First-principles data

O$_{2}$/chlorinated rutile-TiO$_{2}$(110) (Cl_t 2.6 nm⁻², Cl_br 2.6 nm⁻²) (adsorbed as the whole molecule, 0.87 per square nanometre) was studied in ωB97M-V//r2SCAN+rVV10 (remark: not checked against measurements; depends on the slab's thickness), where its E$_{slab}$+ads − E$_{slab}$ − E$_{ads}$,free equals -0.23 eV. Within rev-vdW-DF2//r2SCAN+rVV10, HfCl4 adsorbed on a full inhibitor layer of trimethoxy(propyl)silane (bound by Si(nPr)(OMe)3 → SiC5H13O2* + CH3O*; 1.3 per nm²) on bare C54-TiSi2(001) (1.57 nm² cell) (remark: not checked against measurements; the slab has a lower form) is found to have an E$_{ads}$ of the molecule (negative = bound) of -1.21 eV. An inhibitor layer of methoxytrimethylsilane (bound by SiMe3(OMe) → SiC4H11O* + ½ H2) on bare TiN(100) slab (surface cell area 1.78 nm²) was studied in RPBE//r2SCAN+rVV10 (remark: r2SCAN+rVV10 missed its lab check on layers' densities and losses; its electronic state is in doubt; this layer may not form), where its coverage at saturation, defined by site exhaustion or by further molecules gaining over 0.5 eV less than the first equals 2.2 molecules per nm². Within r2SCAN+rVV10, the polar o-phase of ZrO$_{2}$ (Pca2₁) (biaxially strained (-3%) (001) film, monodomain state, direction 1 the long axis and direction 3 the polar axis, with P measured from fluorite) (remark: not checked against measurements) is found to have a piezoelectric constant e$_{31}$ of -0.65 C m⁻², a piezoelectric constant e$_{32}$ of -2.18 C m⁻², a piezoelectric constant e$_{15}$ of 0.00 C m⁻² and a piezoelectric constant e$_{24}$ of 0.90 C m⁻². A Cu dopant on an Al site in scandium trialuminide (Al$_{3}$Sc) in Pm-3m was studied in DFT (r2SCAN), where its relaxation volume in a 216-site supercell equals -3.9 Å³, its shortest defect–Al distance equals 2.82 angstrom and its net atomic charge of the Cu defect atom from Bader analysis equals -0.93 e. Within a collision-limit estimate on ωB97M-V//PBE0-D3(BJ), the gas-phase reaction Ta(iBu)F4 → TaF4 + iBu (remark: not checked against measurements) is found to have an upper-limit estimate of log10(k$_{∞}$ / s⁻¹) at T = 200 °C of -11.0, an upper-limit estimate of log10(k$_{∞}$ / s⁻¹) at T = 300 °C of -5.6 and an upper-limit estimate of log10(k$_{∞}$ / s⁻¹) at T = 400 °C of -1.8. A free-standing (0001) slab, 2.38 nm thick, of osmium (Os) in P6$_{3}$/mmc (at 300 K, for charge transport in the [11-20] direction in a slab of 11 atomic planes) was studied in RPBE on rescaled r2SCAN geometries (remark: not checked against measurements), where its G$_{ball}$/W equals 38.7 G₀/nm, its G$_{ballistic}$/A equals 1.25 ×10¹⁵ S/m², its ballistic conductance per area normalized to the bulk value equals 1.07 and its fraction of bulk conductivity at the same constant scattering time equals 0.977. a (001)-oriented SrIrO$_{3}$/P4mm-PbZr$_{0.5}$Ti$_{0.5}$O$_{3}$/SrIrO$_{3}$ heterostructure with SrO-terminated electrodes under short-circuit boundary conditions (17 cation planes thick, ending in (Zr,Ti)O2, ordered alloy, cubic perovskite SrIrO3 strained to fit the film, abrupt single-domain model) was studied in PBEsol with a finer k-mesh on r2SCAN+rVV10 geometries (remark: the same calculation in HSE06 missed its lab check; sensitive to spin; a band edge is near the Fermi level in r2SCAN+rVV10, so carriers may spill into the film), where its electron Schottky barrier height with polarization pointing away from the interface equals 1.89 eV, its n-type Schottky barrier with polarisation pointing towards the interface equals -0.04 eV, its hole barrier height for polarization directed away from the interface equals 0.54 eV and its p-type Schottky barrier with polarisation pointing towards the interface equals 2.47 eV. A Fe dopant on a Sb site in rhombohedral antimony telluride in R-3m was studied in r2SCAN+rVV10, where its iron Bader net charge at a total defect charge of 0 equals 0.83 e and its iron Bader net charge at a total defect charge of -1 equals 0.76 e. Within ωB97X-D3(BJ), gaseous PtCl3 (name: platinum trichloride) is found to have a vibrational zero-point energy of 0.097 eV. a ferroelectric Pca2_1 Hf$_{0.5}$Zr$_{0.5}$O$_{2}$(001) film sandwiched between W(110) electrodes under short-circuit conditions (abrupt single-domain model, ordered alloy of 8 cation layers, bcc W coherently strained to the film, cubic fluorite as the polarization reference, full Al substitution of the terminal cations and 1/2 O vacancies per terminal cation at the top interface, polarized downward) was studied in r2SCAN+rVV10 (remark: not checked against measurements), where its normalized out-of-plane polarization P/P$_{bulk}$ in the middle of the film equals 93 %. Within BEEF-vdW on rev-vdW-DF2 geometries, an ordered monolayer of the carboxylic acid C11H5F17O2 (R-COOH → RCOO* + H*, R = 1H,1H,2H,2H-perfluorodecyl, H* on a surface anion) on clean monoclinic WO$_{3}$(001) (1.84 molecules per square nanometre, with 1 in the computational cell) (remark: this kind of calculation missed its lab check; such changes were mostly too negative; protons moved, so the layer isn't quite the equation's product) is found to have a ΔΦ (vacuum level shift, no band bending) of -1.02 eV. The Al_Mo–F_Mo pair (with F off-center) in molybdenum (Mo) in Im-3m (108 atoms in the defect-free supercell) was studied in DFT (r2SCAN) (remark: not checked against measurements; may include binding to the vacancy beside F; may not be converged with the k-mesh; only an order of magnitude, with no vibrational entropy), where its common logarithm of the equilibrium pair formation constant at 100 °C (pairs over the product of unbound solutes, each normalised per host atom, at infinite dilution) equals 3.8 and its common logarithm of the equilibrium pair formation constant at 400 °C (pairs over the product of unbound solutes, each normalised per host atom, at infinite dilution) equals 2.5. Within DFT (r2SCAN), interstitial H in amorphous In-Ga-Zn oxide (In:Ga:Zn = 2:3:1) (mean over samples, Fermi level at the conduction band minimum, against ½H2) (remark: a learned potential made the glass; not checked against measurements) is found to have a defect formation energy at the lowest-energy site, q = +1 of -1.20 eV and a minimum formation energy across sites in the -1 charge state, excluding non-hydride configurations at -1 of 0.73 eV. titanium phosphide (TiP) in P6$_{3}$/mmc was studied in rev-vdW-DF2, where its atomic volume equals 15.4 Å³ per atom. Within DFT (r2SCAN), interstitial H near the interfaces of the ZrO$_{2}$/SiO$_{2}$ stack on Si(001) (1.0 Å into the Si from interface 1, the upper (001) face of Si against SiO2, bonded to 2 Si at charge +1, bonded to 1 Zr at charge -1) (remark: one site in one model; one charge is only metastable; a lower state of another sort isn't counted; its depth differs with its charge; the same calculation in HSE06 missed its lab check) is found to have an ε(0/-1) − E$_{VBM}$, Si of -1.03 eV.